{"compound": "uncovered (0001) face of cobalt", "system": "C atom (in C8H10O2Ru; bonded to 3 H and C; one of 2 alike) of the adsorbed product of the step Ru(dmbd)(CO)3 → Ru(dmbd)(CO)2* + CO* (dmbd = 2,3-dimethylbutadiene), surface concentration Γ = 1.19 nm⁻²", "method": "RPBE ΔSCF on r2SCAN+rVV10 geometries", "remark": "its lab check passed, but had no case like this; the product may have lower forms", "carbon 1s electron binding energy below the Fermi level after calibration against a single experimental peak [eV]": 284.49}
{"compound": "clean (110)-oriented NiAl surface", "system": "intact adsorbed AlEt3, surface concentration Γ = 1.08 nm⁻²", "method": "r2SCAN on r2SCAN+rVV10 geometries", "electron work function (EWF) with adsorbate [eV]": 4.52}
{"compound": "diamond cubic Si", "system": "vacancy neighboring F at an interstitial site, 0 charge state, S = 1/2, symmetry close to Cs", "method": "PBEsol on HSE06 geometries", "net unpaired spin on all fluorine atoms combined [electrons]": 0.03, "net unpaired spin on all silicon atoms combined [electrons]": 0.97}
{"compound": "amorphous In-Ga-Zn-O (In:Ga:Zn = 10:1:1)", "system": "O atom (bonded to 4 In; 2.91 Å from the defect) at interstitial H (charge +1; as a hydroxyl; nearest metals In at 2.5 Å, In at 2.7 Å, Ga at 2.7 Å, In at 2.8 Å and In at 2.9 Å)", "method": "HSE06 on r2SCAN geometries", "remark": "such values missed their lab check; a learned potential made the glass; includes a lasting rearrangement of the glass", "¹⁷O NMR quadrupolar coupling parameter C_Q [MHz]": 1.74}
{"compound": "the gas-phase reaction CH3NNH → CH3NN + H", "method": "PBE0-D3(BJ)", "remark": "not checked against measurements", "reaction enthalpy at 298 K [kJ/mol]": 261.4, "reaction entropy at 298 K and 1 bar [J/(mol K)]": 122}
{"compound": "Rh", "space_group": "Fm-3m", "system": "unsupported 0.76-nm-thick nanosheet with (100) faces, made, 4 layers of atoms, upper face decorated with ordered nitrogen adatoms (6.9 nm⁻²), J ∥ [001], T = 300 K", "method": "RPBE on rescaled r2SCAN geometries", "remark": "not checked against measurements; for the clean film: functionals differ widely on its moments", "ballistic conductance normalized to the clean-film value in the same crystallographic direction": 0.648}
{"compound": "amorphous In-Ga-Zn-O (In:Ga:Zn = 1:3:2)", "system": "O atom (bonded to 2 In and 1 Ga; 3.00 Å from the defect) at an O vacancy holding two H (charge +2; as one H on metal and a hydroxyl; the missing O was bonded to 2 In and 1 Ga; nearest metals Ga at 1.9 Å, In at 2.1 Å, In at 2.2 Å, Ga at 3.2 Å and Ga at 3.2 Å)", "method": "DFT (r2SCAN)", "remark": "not checked against measurements; a learned potential made the glass; without the cell's charged background, about 0.2 eV higher per unit of positive charge; with the core hole its sign may differ", "initial-state ΔBE(O 1s) vs. the O mean in the defect-free film [eV]": 0.19, "O 1s binding energy shift without final-state effects, relative to the same atom in the absence of the defect [eV]": 0.17}
{"compound": "the reaction SiHF2* → SiF2* + H* on Ir(211)", "method": "harmonic transition-state theory on r2SCAN+rVV10//rev-vdW-DF2", "remark": "the same calculation in rev-vdW-DF2 missed its lab check on barriers; the saddle is mainly another motion than the bond's breaking", "log10 k_fwd (s⁻¹) at 200 °C": 11.6, "log10 k_fwd (s⁻¹) at 300 °C": 11.7, "log10 k_fwd (s⁻¹) at 400 °C": 11.8, "log10 of the reverse rate coefficient in s⁻¹ per surface site at 300 °C, for unit coverages of the reacting species": -1.4}
{"compound": "AlN in non-crystalline form", "system": "reaction Al-N + HF → Al-F + H-N of one molecule with one Al-N bond, at one 1.99 Å bond picked as typical, with the attacked Al bonded to 4 N, and the leaving N to 4 Al at angles of 102°, 103° and 126° to the bond, in the product", "method": "r2SCAN+rVV10", "remark": "a learned potential made the glass; other bonds change too; the molecule falls apart with no barrier", "Al–N distance (attacked atom to leaving atom) [Å]": 3.29, "internuclear distance r between the attacked aluminum and the fluorine of the attacking molecule [Å]": 1.77, "distance between the F of the molecule and the transferred H [Å]": 3.17, "N···H distance (leaving atom to transferred atom) [Å]": 1.03}
{"compound": "m-ZrO2(-111) hydroxylated with 4.5 bridging OH nm⁻²", "system": "reaction [C6H6N]* + Hf(NMe2)4 → NMe2* + [C6H6N]Hf(NMe2)3* (Hf(NMe2)4 = tetrakis(dimethylamido)hafnium) at a full inhibitor layer of aniline (bound by aniline + OH* → C6H6N* + H2O; 2.3 per nm²), surface cell area 1.33 nm²", "method": "optB88-vdW//r2SCAN+rVV10", "remark": "not checked against measurements; from a constrained structure, not a true saddle; the top may be a constrained point on the way into the layer", "apparent activation energy relative to the separated reactants [eV]": -0.70}
{"compound": "Ta(CH3C(CH2)CH3)Br4 adsorbed on Al-terminated Al3Ta(110)", "method": "rev-vdW-DF2", "remark": "this method missed its lab check", "formation energy ΔE_f with respect to solid tantalum and gaseous HBr, CH4 and H2 [eV]": -2.02}
{"compound": "short-circuited Pt(001)/BaTiO3(001)/Pt(001) capacitor with a tetragonal P4mm film", "system": "9 cation planes thick, ending in BaO, fcc Pt strained to fit the film, abrupt single-domain model", "method": "RPBE on r2SCAN+rVV10 geometries", "remark": "the same calculation in HSE06 missed its lab check; the film is so thin that its interfaces distort its middle", "Φ_n (P pointing away from the interface) [eV]": 0.51, "n-type Schottky barrier with polarisation pointing towards the interface [eV]": 0.73, "hole Schottky barrier height with polarization pointing away from the interface [eV]": 1.41, "hole Schottky barrier height with polarization pointing toward the interface [eV]": 1.19}
{"compound": "HfZrO4", "space_group": "Pc", "system": "Cu on Hf's site, polar orthorhombic phase, Hf and Zr in alternate (001) planes, charge -1, spin 1, about C1 symmetry", "method": "DD-PBE0 on HSE06 geometries", "net unpaired spin on all copper atoms combined [electrons]": 1.00, "net unpaired spin on all hafnium atoms combined [electrons]": 0.00, "net unpaired spin on all oxygen atoms combined [electrons]": 1.00, "net unpaired spin on all zirconium atoms combined [electrons]": 0.00}
{"compound": "amorphous In-Ga-Zn-O (In:Ga:Zn = 2:1:1)", "system": "Ga atom (with a share of the trapped electrons; neighbours O at 1.84, 1.96 and 2.04 Å; nearest metal In at 2.66 Å; 1.62 Å from the defect) at an O vacancy holding one H (charge -1; as H on metal; the missing O was bonded to 3 In and 1 Zn; nearest metals Ga at 1.6 Å, In at 1.7 Å, In at 2.4 Å, Zn at 3.0 Å and In at 3.6 Å)", "method": "r2SCAN ΔSCF", "remark": "not checked against measurements; a learned potential made the glass; metals trap two of the electrons, and in HSE06 such forms are almost never as stable as charge +1; without the cell's charged background, about 0.2 eV higher per unit of positive charge", "XPS chemical shift ΔE_b of the Ga 2p level relative to its mean in the defect-free film [eV]": -0.31}
{"compound": "Si-for-Hf substitution in a metal-insulator-metal structure (W(001) electrodes, orthorhombic Hf0.5Zr0.5O2)", "system": "distance 1.0 Å to the electrode's outermost atomic plane, interface 1, bonds to 6 O, 7.5×10¹³ cm⁻²", "method": "DFT-PBEsol", "remark": "one site in one model; the defect moves or rebonds away from this site", "electron transfer to the electrode from the defect (QTAIM/Bader), number of electrons": -1.74, "Bader charge of the Si atom [e]": -0.57}
{"compound": "(La,Si):HfO2, tetragonal P42/nmc, 6.25% La plus 3.12% Si cation-site substitution with compensating vacancies on 1.56% of O sites", "system": "zero pressure, one Hf29La2SiO63 SQS", "method": "r2SCAN+rVV10", "remark": "the tetragonal cell is distorted, and is tetragonal only on average", "mean La charge state from Bader partitioning, positive for electron loss [e]": 2.15, "mean Hf charge state from Bader partitioning, positive for electron loss [e]": 2.73, "mean Si charge state from Bader partitioning, positive for electron loss [e]": 3.30, "mean O charge state from Bader partitioning, positive for electron loss [e]": -1.38}